Simulation summary

an extra Na atom in organosilicate glass (SiCOH) with one methyl group to three Si (averaged over the lowest-energy site in each cell) was studied in DD-PBE0 on r²SCAN geometries (remark: not checked against measurements; the glass is a bond-switching model), where its (0/+) charge transition level above the VBM equals 8.16 eV.
Within transition-state theory on HSE06-D3(BJ)//r²SCAN+rVV10, the reaction O-H* + HfCp(OMe)3 → O-Hf(OMe)3* + CpH (HfCp(OMe)3 = (cyclopentadienyl)trimethoxohafnium) on hydroxylated m-ZrO2(-111) with 4.5 × 10¹⁴ bridging OH/cm² (1.33 nm² surface unit cell, gas-phase pressure of 10 Pa) (remark: r2SCAN+rVV10 missed its lab check on sticking probabilities; includes a rearrangement of the surface) is found to have a log10 of the net turnover frequency in s⁻¹ at 150 °C, neglecting competing reactions of 4.1, a log10 of the net turnover frequency in s⁻¹ at 250 °C, neglecting competing reactions of 4.1, a log10 of the net turnover frequency in s⁻¹ at 350 °C, neglecting competing reactions of 4.1 and a log10 of the net turnover frequency in s⁻¹ at 450 °C, neglecting competing reactions of 4.0.
Within PBEsol + spin-orbit coupling + Landauer transport, the asymmetric 43.1° grain boundary (3 -15 5)/(13 -9 3) (Σ37) in fcc Ir (remark: the same calculation in r2SCAN missed its lab check; a form of nearly equal energy has another resistance) is found to have a RA of 0.701 fΩ m², a mean reflection coefficient for electrons arriving from the (3 -15 5) grain of 58.0 %, a mean reflection coefficient for electrons arriving from the (13 -9 3) grain of 57.4 % and an areal Landauer conductance of 0.8232 ×10¹⁵ S/m².
Within LAK on r²SCAN geometries, an O atom (neighbours Ga at 1.86 Å (which has 4 O), Ga at 1.93 Å (3 O), Ga at 1.96 Å (6 O); 3.17 Å from the defect) at interstitial H (charge 0; as a hydroxyl; nearest metals Ga at 2.4 Å, Ga at 2.6 Å, Ga at 2.6 Å, Ga at 3.2 Å and Ga at 3.2 Å) in amorphous Ga2O3 (a-Ga2O3) (remark: a learned potential made the glass; this form is never the stable one in HSE06) is found to have a site-projected s spin magnetisation (PAW sphere) of 0.013 electrons and an α minus β p-electron population in the atom's PAW sphere of 0.055 electrons.
Within PBE0-D3(BJ) on r²SCAN+rVV10 geometries, the reaction Si-OH + NH3 → Si-NH2 + H2O of one molecule with one Si-OH bond in a-SiO2 (1 OH per 6 Si, Si36O75H6 supercell) (at one 1.61 Å bond selected for a low transition-state energy, attacked Si coordinated by 4 O, leaving O by 1 H and 1 Si, Si–O–H angle 131°) (remark: the same calculation in r2SCAN+rVV10 missed its lab check on reaction energies; the glass is a bond-switching model) is found to have a ΔEr (free gas + empty glass → reacted glass + free gaseous byproduct, < 0 if favorable) of 0.56 eV.
Within CCSD(T)//ωB97X-D3(BJ), the gas-phase addition of H2 to MoOCl3 to form MoH(OH)Cl3 (remark: not checked against measurements; its basis overbinds saddles with such heavy atoms, so the barrier is probably too low) is found to have an enthalpic barrier at 298 K from infinitely separated reactants along the doublet reaction path of 167.7 kJ mol⁻¹.
A Ga atom (neighbours O at 1.82, 1.83, 1.88 and 1.89 Å; nearest metal Zn at 3.16 Å; 4.67 Å from the defect) at an O vacancy (charge +1; the missing O was bonded to 1 Ga and 2 Zn; nearest metals Ga at 1.8 Å, Zn at 2.0 Å, Zn at 2.2 Å, Zn at 3.0 Å and Ga at 3.6 Å) in amorphous InGaZnO4 of low density (5.24 g/cm³) was studied in LAK on r²SCAN geometries (remark: not checked against measurements; a learned potential made the glass; the isotropic part lacks core polarization; this form is never the stable one in HSE06), where its isotropic average Tr(A)/3 of the ⁶⁹Ga hyperfine tensor equals 76.7 MHz, its smallest-magnitude principal component of the ⁶⁹Ga HFC tensor equals 73.1 MHz, its ⁶⁹Ga hyperfine coupling Ayy (intermediate-magnitude principal value) equals 73.1 MHz and its largest-magnitude ⁶⁹Ga A-tensor principal component equals 83.8 MHz.
wurtzite GaN with 41.7% Y on the cation sublattice (fully relaxed, single Ga28Y20N48 SQS, single domain) was studied in DFT (LDA) (remark: not checked against measurements), where its elastic modulus C11 equals 218 GPa, its elastic modulus C12 equals 126 GPa, its elastic modulus C13 equals 122 GPa, its elastic modulus C33 equals 184 GPa and its elastic modulus C44 equals 56 GPa.